Calculated properties

Calculations on Zr4O4Te3S [#107] with r2SCAN+D3(BJ) yield a ΔH_f of -2.51 eV per atom.